First-principles data

| formula | symmetry | case | theory | remark | result |
|---|---|---|---|---|---|
| NbC | Fm-3m, no. 225 | O$_\text{i}$ defect, another low site, O takes a site of C and pushes that atom out, O next to 6 Nb and 1 C, host C displaced off the lattice sites, 0.36 Å from the nearest ideal C site | PBEsol on rescaled r2SCAN geometries | not checked against measurements | ΔE without ZPE vs. the lowest-energy r2SCAN site (O next to 6 Nb and 1 C, host C off-lattice) 0.27 eV |
| Ta$_{2}$N | P-31m, no. 162 | He$_\text{i}$ defect, another low site, He next to 4 Ta and 1 N, 1.72 Å from the nearest ideal Ta site | r²SCAN | not checked against measurements | ZPE-uncorrected site energy measured from the r2SCAN-preferred helium site (coordination of 3 Ta and 3 N) 0.10 eV |